Task: estimate the r²SCAN result for a neutral Fe vacancy in FeNiPt2 (P4/mmm).
Answer: M_tot(with vacancy) − M_tot(pristine) -3.82 μB

Q: What does r²SCAN give for a neutral V_N center in Sr3B2N4 (Pm-3m, #221) (remark: unsure)?
A: The M_tot(with vacancy) − M_tot(pristine) is 0.00 μB.

Q: What does r²SCAN+rVV10 give for a neutral V_S center in BaPb2S3 (Immm, #71)?
A: The M_tot(with vacancy) − M_tot(pristine) is 0.00 μB.

Task: estimate the r²SCAN result for a neutral V_Tl center in TlAgMgHgSe4 (I-4, #82).
Answer: M_tot(with vacancy) − M_tot(pristine) 1 μB